Simulation summary

compound & system & method & remark & change in defect formation energy at -1.5% volumetric strain under hydrostatic deformation, charge state 0 [meV] & change in defect formation energy at +1.5% volumetric strain under hydrostatic deformation, charge state 0 [meV] & ΔE_form (-2% biaxial strain, (001) plane, q = 0) [meV] & ΔE_form (+2% biaxial strain, (001) plane, q = 0) [meV] & formation energy at -1% strain under [100] uniaxial stress relative to the unstrained crystal, charge state 0, energetically most favourable orientation [meV] & formation energy at +1% strain under [100] uniaxial stress relative to the unstrained crystal, charge state 0, energetically most favourable orientation [meV] \\
\hline
4H-SiC & Al atom occupying a Si lattice site paired with a vanadium atom occupying a Si lattice site, energetically preferred configuration in each charge state & DFT-HSE06 & not checked against measurements & 116 & -114 & 332 & -362 & 62 & -79 \\